Formula & Symmetry & Case & Functional & Result \\
\hline
orthorhombic Be$_4$SO$_3$ & Amm2 & +1% (001) biaxial strain & SevenNet-0 (machine-learned potential) & strain energy per atom 1.892 meV per atom; average in-plane stress (tensile positive) 3.397 GPa \\
wurtzite MgSe & P6$_3$mc & +1.5% axial strain in the [11$\bar{2}$0] direction & DFT (PBEsol) & strain energy per atom 0.709 meV per atom; uniaxial normal stress (compression negative) 0.584 GPa \\
tetragonal CdGa$_2$O$_4$ & P$\bar{4}$2m & -1.2% (001) biaxial strain & r2SCAN+D4 & strain energy per atom 1.974 meV per atom; average in-plane stress (tensile positive) -1.925 GPa \\
trigonal ordered ZnS$_{0.8}$Te$_{0.2}$ & P3m1 & -3% axial strain in the [1$\bar{1}$00] direction & DFT (PBEsol) & strain energy per atom 5.049 meV per atom; uniaxial normal stress (compression negative) -2.503 GPa \\